DFT results

## wurtzite AlN with Ga on 12.5% of the cation sites and Lu on 12.5% of the cation sites, stress-free, one quasi-random Al36Ga6Lu6N48 cell
r2SCAN+rVV10 results
effective coordination number of Al: 4.0
mean Al bond length: 1.901 Å
effective coordination number of Lu: 4.0
mean Lu bond length: 2.133 Å
effective coordination number of Ga: 4.0
mean Ga bond length: 1.962 Å

## layered hexagonal AlN co-doped with 16.7 cat% Mg and 16.7 cat% Ti, held flat, zero stress, one Al$_{32}$Mg$_{8}$Ti$_{8}$N$_{48}$ special quasirandom structure (SQS)
r2SCAN+rVV10 results
effective coordination number of Al: 4.6
mean Al bond length: 1.957 Å
effective coordination number of Mg: 4.9
mean Mg bond length: 2.077 Å
effective coordination number of Ti: 4.7
mean Ti bond length: 1.980 Å

## layered hexagonal (held flat) Al0.67Sc0.33N with B on 16.7% of the cation sites, clamped to the wurtzite phase's (0001) plane at -2% biaxial strain, one quasi-random Al24Sc16B8N48 cell
r2SCAN+rVV10 results
effective coordination number of Al: 3.5
mean Al bond length: 1.848 Å
effective coordination number of Sc: 4.0
mean Sc bond length: 2.054 Å
effective coordination number of B: 2.8
mean B bond length: 1.472 Å

## tetragonal (P42/nmc) Hf0.5Zr0.5O2 with Al on 6.25% of the cation sites and compensating vacancies on 1.56% of the O sites, clamped to the polar phase's (111) plane at +3% biaxial strain, in its own lowest orientation, one quasi-random Hf15Zr15Al2O63 cell
r2SCAN+rVV10 results
remark: the tetragonal cell is distorted, and is tetragonal only on average
effective coordination number of Al: 4.5
mean Al bond length: 1.862 Å
effective coordination number of Hf: 5.9
mean Hf bond length: 2.098 Å
effective coordination number of Zr: 6.7
mean Zr bond length: 2.159 Å

## ZB AlN containing 8.33% zinc and 8.33% zirconium (cation basis), zero stress, one Al$_{40}$Zn$_{4}$Zr$_{4}$N$_{48}$ special quasirandom structure (SQS)
r2SCAN+rVV10 results
effective coordination number of Al: 4.0
mean Al bond length: 1.896 Å
effective coordination number of Zr: 4.0
mean Zr bond length: 2.049 Å
effective coordination number of Zn: 4.0
mean Zn bond length: 2.034 Å

## tetragonal P42/nmc Hf$_{0.5}$Zr$_{0.5}$O$_{2}$ with Al and Ta substituting 12.5% and 12.5% of the cations, respectively, zero stress, one Hf$_{12}$Zr$_{12}$Al$_{4}$Ta$_{4}$O$_{64}$ special quasirandom structure (SQS)
r2SCAN+rVV10 results
remark: the tetragonal cell is distorted, and is tetragonal only on average
effective coordination number of Al: 4.5
mean Al bond length: 1.858 Å
effective coordination number of Hf: 6.1
mean Hf bond length: 2.105 Å
effective coordination number of Zr: 6.4
mean Zr bond length: 2.129 Å

## Lu-doped wurtzite AlN with Lu on 33.3% of cation sites, (0001) film, ε$_{xx}$ = ε$_{yy}$ = -1%, single SQS cell (Al$_{32}$Lu$_{16}$N$_{48}$)
r2SCAN+rVV10 results
effective coordination number of Al: 4.0
mean Al bond length: 1.910 Å
effective coordination number of Lu: 4.0
mean Lu bond length: 2.157 Å
effective coordination number of N: 3.6
mean N bond length: 1.955 Å

## Y-substituted Al$_{0.75}$Sc$_{0.25}$N in the layered hexagonal phase, kept flat, with Y at 16.7% cation-site occupancy, zero stress, one Al$_{28}$Sc$_{12}$Y$_{8}$N$_{48}$ special quasirandom structure (SQS)
r2SCAN+rVV10 results
effective coordination number of Al: 4.2
mean Al bond length: 1.983 Å
effective coordination number of Y: 4.8
mean Y bond length: 2.240 Å
effective coordination number of Sc: 4.8
mean Sc bond length: 2.127 Å